First-principles data

The (10-10) surface of ScAl3O6 (P-3m1) (8.2 Å film) was studied in DFT (PBE), where its ionization potential equals 6.3 eV.

Within LAK, the (10-11) surface of R8 elemental silicon (10.5 Å slab, dangling bonds saturated with H) is found to have an ionization potential of 4.6 eV.

Within revPBE, the (11-20) surface of NaNbO2 (P63/mmc, No. 194) (7.4 Å thick film) is found to have an ionization potential of 1.9 eV.

Within PBE0@PBE, the (10-10) surface of wurtzite aluminum monophosphide (16.7 Å thick film) is found to have an ionization potential of 6.5 eV.

A two-dimensional crystal of PtAsBr (P3m1, No. 156) (2 layers thick) was studied in PBE+D3(BJ) (remark: doubtful), where its ionization potential equals 4.6 eV.

A sheet of NbS2Cl2 (C2/m) (2 layers) was studied in optB88-vdW, where its ionization potential equals 5.6 eV.

Within HSE06@PBE, the (10-10) surface of wurtzite gallium mononitride (5.6 Å thick film) is found to have an ionization potential of 6.6 eV. In experiments on GaN (P63mc), the ionisation energy is 7.5 eV (p-type; sum of electron affinity and band gap).

A two-dimensional crystal of Al2TeSe (R3m, No. 160) (1L nanosheet) was studied in PBEsol+D3(BJ) (remark: doubtful), where its ionization potential equals 5.4 eV.

Within r2SCAN meta-GGA, the (10-10) surface of Mg3Zn2CdTe6 (P31m, No. 157) (13.4 Å thick film) is found to have an ionization potential of 5.8 eV.

The (11-20) surface of Cd2SeTe (P3m1, No. 156) (4.4 Å thick film) was studied in HSE06@PBE, where its ionization potential equals 6.2 eV.

Within rev-vdW-DF2, a sheet of GeBi2Te4 (R3m) (1 layer) (remark: doubtful) is found to have an ionization potential of 5.4 eV.

Within DFT-LDA, a two-dimensional crystal of AlIn3Se4 (P1, No. 1) (1L nanosheet) is found to have an ionization potential of 5.5 eV.

A two-dimensional crystal of SnGeSb4Te8 (P2/m, No. 10) (1L nanosheet) was studied in r2SCAN meta-GGA, where its ionization potential equals 4.8 eV.

The (010) surface of GeSi2N4 (P21/m, No. 11) (5.9 Å thick film) was studied in PBEsol+D3, where its ionization potential equals 6.1 eV.

Within vdW-DF-C09, a two-dimensional crystal of MoSeTe (P63mc, No. 186) (1L nanosheet) (remark: doubtful) is found to have an ionization potential of 4.9 eV.

The (010) surface of La2ScInO6 (P21/c, No. 14) (5.7 Å thick film) was studied in DFT (PBE), where its ionization potential equals 4.9 eV.

Within PBEsol+D3(BJ), a two-dimensional crystal of Bi3SbTe6 is found to have an ionization potential of 5.3 eV.

The (100) surface of Mg3ZnO4 (I4/mmm) (8.5 Å film) was studied in DFT-LDA, where its ionization potential equals 5.1 eV.

A two-dimensional crystal of alpha-plumbous oxide (P4/nmm, No. 129) (3 layers thick) was studied in RPBE, where its ionization potential equals 4.0 eV.

A sheet of CaH2O2 (P-3m1) (3 layers) was studied in PBE+D3(BJ), where its ionization potential equals 4.8 eV.

The (010) surface of SnSi2Ge3 (Imm2, No. 44) (18.2 Å slab, dangling bonds saturated with H) was studied in DFT (PBE), where its ionization potential equals 3.9 eV.

Within HSE06 hybrid DFT, the (11-20) surface of InAlAsSb (P3m1, No. 156) (6.5 Å thick film) is found to have an ionization potential of 5.5 eV.

Within DFT (PBE), the (11-20) surface of In2AlAs3 (P3m1, No. 156) (8.5 Å thick film) is found to have an ionization potential of 5.1 eV.

A slab cut parallel to the (100) plane of Al2O3 (aluminum(III) oxide) (with a thickness of about 12 Å) was studied in DFT (PBEsol), where its ionization potential equals 7.0 eV.

The (010) surface of cotunnite (PbCl2) (Pnma) (9.0 Å film) was studied in DFT (PBEsol), where its ionization potential equals 7.0 eV.

Within DFT (PBE), the (11-20) surface of MgRuN2 (R3m, No. 160) (8.2 Å thick film) is found to have an ionization potential of 3.8 eV.

Within DFT (PBE), a two-dimensional crystal of BP (boron monophosphide) is found to have an ionization potential of 5.1 eV.

Within DFT-LDA, a two-dimensional crystal of WMoS3Se (Cm, No. 8) (2 layers thick) (remark: doubtful) is found to have an ionization potential of 5.9 eV.

A sheet of Sn2AsBr (Pmn21) (1 layer) was studied in DFT-LDA, where its ionization potential equals 5.4 eV.

Within DFT (PBEsol), the (100) surface of YSc2InN4 (I4/mmm, No. 139) (7.0 Å thick film) is found to have an ionization potential of 3.8 eV.

The (11-20) surface of In5P3As2 (R3m, No. 160) (8.6 Å thick film) was studied in DFT (PBE), where its ionization potential equals 5.1 eV.

Within DFT (PBE), the (010) surface of In3Ga2P3As2 (Cm, No. 8) (4.1 Å thick film) is found to have an ionization potential of 5.3 eV.